Compound, Space group, System, Theory, Remark, Result
CuAu-ordered Ga0.5Al0.5As, P-4m2, "rhodium-on-gallium substitution (Rh_Ga), ordered alloy", HSE06, -, PL band width W(300 K) for electron capture by the 0 state 0.23 eV
cubic perovskite TiSrO3, -, iron-on-strontium substitution (Fe_Sr), DD-RSH-CAM, this method missed its lab check on levels, full width at half maximum of the emission band at 300 K for hole capture at charge 0 0.75 eV
β-Si3N4, P63/m, aluminum-on-silicon substitution (Al_Si), HSE06, not checked against measurements, PL band width W(300 K) for electron capture by the 0 state 0.68 eV
2H-WSe2, -, ruthenium-on-tungsten substitution (Ru_W), HSE06, -, PL band width W(300 K) for electron capture by the +1 state 0.24 eV
ceria (CeO2), Fm-3m, interstitial Cu, HSE06, a lower state may be missing; this method missed its lab check on levels, PL band width W(300 K) for electron capture by the +2 state 0.63 eV
B-Ta2O5, C2/c, interstitial silicon (Si_i), DD-RSH-CAM, a lower state may be missing; this method missed its lab check on levels, full width at half maximum of the emission band at 300 K for hole capture at charge +3 0.76 eV
ZnInGaO4, R3m, Rh on Ga's site, HSE06, -, PL band width W(300 K) for electron capture by the +1 state 0.59 eV
c-In2O3, -, "rhenium-on-indium substitution (Re_In), Wyckoff 24d, CN = 6 (O), d_avg = 2.19 Å", DD-RSH-CAM, a lower state may be missing, full width at half maximum of the emission band at 300 K for hole capture at charge +2 0.72 eV
α-As2Se3, -, "indium-on-arsenic substitution (In_As), 4e Wyckoff site, 3 Se neighbours, mean distance 2.42 Å", DD-RSH-CAM, a lower state may be missing; a charge may not be stable, full width at half maximum of the emission band at 300 K for hole capture at charge -1 0.41 eV
cubic ordered In0.75Al0.25As, P-43m, "ruthenium-on-aluminum substitution (Ru_Al), ordered alloy", DD-RSH-CAM, -, full width at half maximum of the emission band at 300 K for hole capture at charge 0 0.25 eV
cristobalite-like GeSe2, I-42d, lanthanum-on-germanium substitution (La_Ge), DD-RSH-CAM, a charge may not be stable; this method missed its lab check on levels, PL band width W(300 K) for electron capture by the 0 state 0.51 eV
orthorhombic Si2ON2, Cmc21, interstitial molybdenum (Mo_i), HSE06, a lower state may be missing; this method missed its lab check on levels, PL band width W(300 K) for electron capture by the +2 state 0.82 eV
rutile SnO2, -, titanium-on-tin substitution (Ti_Sn), DD-RSH-CAM, this method missed its lab check on levels, PL band width W(300 K) for electron capture by the +1 state 0.73 eV
YAG (Y3Al5O12), Ia-3d, "La on Al's site, on the 16a site with 6 O neighbours at a mean 1.92 Å", DD-RSH-CAM, the carriers may be the host's own, PL band width W(300 K) for electron capture by the +1 state 0.87 eV
zinc-blende AlAs, -, phosphorus-on-aluminum substitution (P_Al), DD-RSH-CAM, -, full width at half maximum of the emission band at 300 K for hole capture at charge 0 0.27 eV
wurtzite GaN, P63mc, Cu on Ga's site, DD-RSH-CAM, this method missed its lab check on levels, PL band width W(300 K) for electron capture by the 0 state 0.49 eV